DFT results

Compound  Case  Theory  Remark  Result
hydroxylated monoclinic ZrO2(-111) with 4.5 bridging OH/nm²  reaction O-H* + O-ZrBr3* → (O)2ZrBr2* + HBr (later ligand exchange; following O-H* + ZrBr4 → O-ZrBr3* + HBr; the grafted Zr is bonded to two O and one OH of the surface), 1.33 nm² cell  r2SCAN+rVV10  may be largely strain; the initial surface has a lower form  zero-point correction to ΔE_rxn, to the separated products -0.16 eV
amorphous Si3N4 with surface concentrations [F] = 4.3 nm⁻² and [NH] = 4.3 nm⁻²  etch step (*N)2(*NH)SiF + H2O(g) → (*N)2SiF(OH)···*NH2 (H2O adding across the Si-N back bond (to *NH)), at the Si that starts bonded to F at 1.59, N at 1.69, N at 1.80 and N at 1.84 Å, 1.16 nm² cell  r2SCAN+rVV10  its edge-sharing tetrahedra may be unusually reactive; one patch of a glass that a learned potential made; one site of one small amorphous model; other bonds change too; the surface is metastable, as it has a lower form  ZPE correction to ΔE_rxn (product relative to separated reactants) 0.13 eV
LaAlO3 (amorphous)  reaction Al-O + H2 → Al-H + H-O of one molecule with one Al-O bond, at one 1.71 Å bond picked for a low product, with the attacked Al bonded to 4 O, and the leaving O to 1 Al and 2 La at angles of 128° and 130° to the bond  r2SCAN+rVV10  a learned potential made the glass; other bonds change too; the molecule splits at another bond first; the attacked bond doesn't fully break  ZPE correction to the reaction energy (from the gas-phase molecule and pristine glass) 0.26 eV
Ge(110) with one H bonded to every outermost Ge atom  etch step (*Ge)(*GeH)GeI2 + I(g) → (*Ge)GeI3 + *GeH• (I• breaking the Ge-Ge chain bond; once the site has reacted with 1 HI), 1.36 nm² cell  r2SCAN+rVV10  other bonds change too; without the halogen atom's spin-orbit coupling  ZPVE correction to ΔE_rxn (product relative to separated reactants) -0.04 eV
OH-covered bixbyite In2O3(111), bridging OH site density 3.4 per nm²  reaction OH* + HCOOH → O2CH* + H2O (surface group's replacement), 1.78 nm² cell  r2SCAN+rVV10  the product isn't quite the equation's  difference in zero-point energy between the separated products and the separated reactants (products minus reactants) -0.04 eV
amorphous Hf2Si2O5N2  reaction Si-N + H2 → Si-H + H-N of one molecule with one Si-N bond, at one 1.74 Å bond picked as typical, with the attacked Si bonded to 1 O and 3 N, and the leaving N to 2 Si and 1 Hf at angles of 91° and 138° to the bond  r2SCAN+rVV10  a learned potential made the glass; the attacked bond doesn't fully break  ZPE correction to the reaction energy (from the gas-phase molecule and pristine glass) 0.26 eV